First-principles data

crystal, theory, remark, result
amorphous N54Si46 at 2.994 g/cm³, r²SCAN+rVV10, a learned potential made the glass, modulus of elasticity 261 GPa; bond length (mean) 1.788 Å; formation energy -0.969 eV/atom; hydrostatic stress (compression positive) -2.1 GPa
amorphous Ta2O5-doped ZrO2 (17 mol% Ta2O5), r2SCAN, a learned potential made the glass, static relative permittivity 20.6
amorphous Si55P30Zr15 oxide, r²SCAN with HSE06's shift, a learned potential made the glass, calculated Tauc-plot optical bandgap 6.18 eV; optical constant n at 633 nm 1.570
amorphous S66Ge34, r²SCAN+rVV10, a learned potential made the glass, mass density 2.790 g cm⁻³; modulus of elasticity 17.6 GPa; CN_avg 2.66; bond length (mean) 2.234 Å; formation energy -0.286 eV/atom
amorphous As47Se29.5Te12Ge11.5, r²SCAN+D3, a learned potential made the glass, formation energy 0.0179 eV/atom
"amorphous SiO2-Na2O-BaO (17.6 mol% Na2O and 14.1 mol% BaO, balance SiO2)", r²SCAN+rVV10, a learned potential made the glass, mass density 2.893 g cm⁻³; modulus of elasticity 50.0 GPa; ⟨CN_cation⟩ 4.69; bond length (mean) 2.087 Å; formation energy -2.87 eV/atom
amorphous Al0.51Y0.31Hf0.18O1.08N0.34, r²SCAN with HSE06's shift, a learned potential made the glass, calculated Tauc-plot optical bandgap 4.47 eV; optical constant n at 633 nm 2.002
"amorphous SnO2-Ga2O3-Al2O3-ZnO (16.2 mol% Ga2O3, 6 mol% ZnO and 3.6 mol% Al2O3, balance SnO2)", r²SCAN+rVV10, a learned potential made the glass, mass density 6.155 g cm⁻³; modulus of elasticity 134 GPa; ⟨CN_cation⟩ 5.44; bond length (mean) 2.017 Å; formation energy -1.88 eV/atom
"amorphous HfO2-TiO2-La2O3 (37 mol% TiO2 and 5.8 mol% La2O3, balance HfO2)", r²SCAN with HSE06's shift, a learned potential made the glass, calculated Tauc-plot optical bandgap 4.30 eV; optical constant n at 633 nm 2.170
amorphous Te58Ge24As18, r²SCAN with HSE06's shift, "a learned potential made the glass; this method failed a lab check: Tauc gap, between like materials", calculated Tauc-plot optical bandgap 0.696 eV
amorphous Hf77Al23 oxynitride with 17% N, r²SCAN+rVV10, a learned potential made the glass, mass density 8.601 g cm⁻³; modulus of elasticity 159 GPa; ⟨CN_cation⟩ 5.91; bond length (mean) 2.073 Å; formation energy -3.24 eV/atom
"amorphous Ta2O5-HfO2-SiO2 (30.2 mol% HfO2 and 25.9 mol% SiO2, balance Ta2O5)", r²SCAN+rVV10, a learned potential made the glass, mass density 7.000 g cm⁻³; modulus of elasticity 93.6 GPa; ⟨CN_cation⟩ 5.41; bond length (mean) 1.937 Å; formation energy -3.13 eV/atom
"amorphous La2O3-ZrO2 (47.1 mol% La2O3, balance ZrO2)", r²SCAN+rVV10, a learned potential made the glass, mass density 5.994 g cm⁻³; modulus of elasticity 96.2 GPa; ⟨CN_cation⟩ 6.60; bond length (mean) 2.361 Å; formation energy -3.71 eV/atom
"amorphous HfO2-SiO2-Nb2O5-La2O3 (32.4 mol% SiO2, 6.1 mol% Nb2O5 and 5.6 mol% La2O3, balance HfO2)", r²SCAN+rVV10, a learned potential made the glass, mass density 6.209 g cm⁻³; modulus of elasticity 93.6 GPa; ⟨CN_cation⟩ 5.48; bond length (mean) 2.035 Å; formation energy -3.38 eV/atom
"amorphous In2O3-ZnO-WO3 (35.9 mol% ZnO and 26.2 mol% WO3, balance In2O3)", r²SCAN with HSE06's shift, a learned potential made the glass, calculated Tauc-plot optical bandgap 3.15 eV; optical constant n at 633 nm 2.077
amorphous Ge0.81Si0.19O2, r²SCAN with HSE06's shift, a learned potential made the glass, calculated Tauc-plot optical bandgap 5.16 eV; optical constant n at 633 nm 1.604
amorphous Ge44Te24Se18Sb14, r²SCAN+rVV10, a learned potential made the glass, mass density 5.357 g cm⁻³; modulus of elasticity 30.8 GPa; CN_avg 3.09; bond length (mean) 2.630 Å; formation energy 0.0180 eV/atom
amorphous Zr34La32Hf23Al11 oxide, r²SCAN with HSE06's shift, a learned potential made the glass, calculated Tauc-plot optical bandgap 5.41 eV; optical constant n at 633 nm 2.062
amorphous Te64Se19Ge17, r²SCAN+rVV10, a learned potential made the glass, mass density 5.234 g cm⁻³; modulus of elasticity 19.5 GPa; CN_avg 2.42; bond length (mean) 2.640 Å; formation energy 0.0185 eV/atom
amorphous Se58Sb27In15, r2SCAN, a learned potential made the glass, static relative permittivity 29.8
"amorphous PbO-TeO2 (49 mol% PbO, balance TeO2)", r2SCAN, a learned potential made the glass, static relative permittivity 22.3
amorphous Se42Ge30Si28, r²SCAN with HSE06's shift, "a learned potential made the glass; this method failed a lab check: Tauc gap, between like materials", calculated Tauc-plot optical bandgap 1.08 eV
"amorphous Nb2O5-TiO2-TeO2 (21.2 mol% Nb2O5 and 8.5 mol% TiO2, balance TeO2)", r²SCAN+rVV10, a learned potential made the glass, mass density 5.152 g cm⁻³; modulus of elasticity 60.2 GPa; ⟨CN_cation⟩ 4.80; bond length (mean) 1.968 Å; formation energy -1.92 eV/atom
amorphous La2O3-doped HfO2 (2.6 mol% La2O3), r²SCAN+rVV10, a learned potential made the glass, mass density 9.205 g cm⁻³; modulus of elasticity 140 GPa; ⟨CN_cation⟩ 6.42; bond length (mean) 2.123 Å; formation energy -3.72 eV/atom